Computed values

crystal & space group & case & theory & result \\
\hline
CaRu2SiGe & I4mm & - & LDA & near-Fermi-level density of states (DOS, window half-width ≈ 0.4 eV) 0.464 states/eV per atom \\
Pb$_3$SnTe$_4$ (lead tin telluride) & C2/m & - & PBEsol & heat of formation -0.35 eV per atom \\
IrPtSi2 & P21/c & 2 + 2 superlattice & MACE-MPA-0 (machine-learned potential) & heat of formation -0.72 eV per atom \\
MgSnSb2 & I-42d & - & HSE06 & calculated bandgap energy 0.98 eV \\
IrGe (iridium germanide) & Pnma & - & r2SCAN & near-Fermi-level density of states (DOS, window half-width ≈ 0.4 eV) 0.484 states/eV per atom \\
HfV$_2$As (hafnium vanadium arsenide) & Cmcm & - & PBEsol+DMFT & max. long-lived d moment (PM state) 0.210 μ_B; maximum equal-time d-shell moment 1.901 μ_B; effective mass enhancement 1.289 \\
HfTiCo2Pd2In2 & P4/nmm & 2 + 2 superlattice & r2SCAN & magnetization M 0.27 μB per atom \\
ordered Hf$_{0.5}$Zr$_{0.5}$B$_2$ & P6/mmm & superlattice with 1/1 periodicity & PBEsol & heat of formation -1.08 eV per atom \\